Computed values

a single Sb adatom on α-cristobalite SiO2(101) with 4.9 single silanols per nm², unreacted with the surface
functional: r2SCAN+rVV10
remark: this method missed its lab check
−E_ads, relative to the free atom (positive for stable adsorption): 0.19 eV

amorphous In-Ga-Zn-O (In:Ga:Zn = 1:1:2), Ga atom (bonded to 4 O at 1.81 to 1.89 Å) (the lower in coupling of 2 such), no defects, quench #2
functional: r2SCAN with semicore states
remark: such values missed their lab check; a learned potential made the glass
⁷¹Ga C_Q: -14.0 MHz